Simulation summary

Calculations on CuAgSbO3 in Pc, #7 (pressurized to 10 GPa) with HSE06 yield a mean electron effective mass of 1.81 m_e.
Calculations on CH4N2Se in P21212 with vdW-DF-cx yield a mean electron effective mass of 1.32 m_e.
Calculations on Na2SnBrI3 in I4mm, #107 (pressurized to 1.5 GPa) with GLLB-SC yield a mean electron effective mass of 0.13 m_e.
Calculations on Pb2Sn2HgS5 in Cm, #8 (+0.5% isotropic strain within the (001) plane) with r²SCAN yield a mean electron effective mass of 0.32 m_e.
With PBEsol, we obtain for orthorhombic perovskite SrSnO3 in Pnma, #62 (+3.6% shear, axes [001] and [010]) a mean electron effective mass of 0.40 m_e.
With mTASK, we obtain for Cd3HgS4 in Pmm2, #25 a mean electron effective mass of 0.20 m_e.
Calculations on Li4TiS4 in I-42m, #121 with LDA yield a mean electron effective mass of 0.93 m_e.
With rev-vdW-DF2, we obtain for AgCN in R3m, #160 (-0.5% isotropic strain within the (11-20) plane) a mean electron effective mass of 0.61 m_e.
With r²SCAN, we obtain for Sn2Ta2O7 in C2/m, #12 a mean electron effective mass of 1.11 m_e.
Calculations on FePSe in P21/c, #14 (+0.75% axial strain in the [001] direction) with PBEsol (remark: doubtful: the gap is so narrow that the bands may be inverted) yield a mean electron effective mass of 1.98 m_e.
With rSCAN, we obtain for AgAlSiS4 in C2, #5 (remark: doubtful) a mean electron effective mass of 0.40 m_e.
With GFN1-xTB (tight binding), we obtain for beta-Si3N4 in P63/m (-2.4% uniaxial strain along [0001]) a mean electron effective mass of 1.18 m_e. Measurements on Si3N4 (amorphous) find an electron mass of 0.5 m_e (film, approximate value).
Calculations on HgZn3Se3Te in R3m, #160 with r²SCAN yield a mean electron effective mass of 0.07 m_e.
Calculations on CsRbK2Ca4Bi4 in I4mm, #107 with PBEsol yield a mean electron effective mass of 0.16 m_e.
Calculations on K2CdSnCl6 in R3, #146 with r2SCAN+D3(BJ) yield a mean electron effective mass of 0.47 m_e.
Calculations on C4H8N10O8 in P-1, #2 with vdW-DF2 (remark: doubtful) yield a mean electron effective mass of 5.12 m_e.
With HSE06+D3(BJ), we obtain for C14H12N2S4 in P-1, #2 (remark: doubtful) a mean electron effective mass of 2.03 m_e.
With r2SCAN+D3(BJ), we obtain for CH6F6N3As in R-3m, #166 a mean electron effective mass of 0.99 m_e.
Calculations on LiCuAlGaSe4 in Ama2, #40 with PBEsol yield a mean electron effective mass of 0.11 m_e.
Calculations on PbN3I in P21/m with r²SCAN yield a mean electron effective mass of 1.21 m_e.
Calculations on K2ZnCl2Br2 in I4/mmm (on the lattice of K2CdCl2Br2) with PBEsol yield a mean electron effective mass of 0.47 m_e.
With LDA, we obtain for CdAl4Sb4Se in R3m (-2.4% uniaxial strain along [11-20]) a mean electron effective mass of 0.09 m_e.
Calculations on CdZnTe2 in Pna21, #33 with r²SCAN yield a mean electron effective mass of 0.10 m_e.
With MGGAC, we obtain for AlBNP in C2/m, #12 a mean electron effective mass of 0.59 m_e.
Calculations on Rb3RhH6 in Fm-3m with TPSS yield a mean electron effective mass of 0.56 m_e.
Calculations on ilmenite-type ZnSnO3 (-1% axial strain in the [0001] direction) with PBEsol yield a mean electron effective mass of 0.19 m_e.
Calculations on Al7Sb5As2 in R3m, #160 with PBEsol yield a mean electron effective mass of 0.18 m_e.
With r2SCAN+D3(BJ), we obtain for C6H2Cl2O4 in P21/c, #14 (+2% isotropic strain within the (001) plane) a mean electron effective mass of 4.17 m_e.
With PBEsol+U, we obtain for HgGaF5 in Immm, #71 (remark: doubtful: the result may have an error that comes from the set-up or the analysis) a mean electron effective mass of 0.60 m_e.
Calculations on C14H12Cl6Si2 in P-1, #2 (+1% isotropic strain within the (001) plane) with rVV10 yield a mean electron effective mass of 2.06 m_e.
With r2SCAN-L, we obtain for InAl5P2Sb4 in Cm, #8 a mean electron effective mass of 0.16 m_e.
Calculations on NaLiZnS2 in P3m1, #156 (+0.75% isotropic strain within the (0001) plane) with WC yield a mean electron effective mass of 0.20 m_e.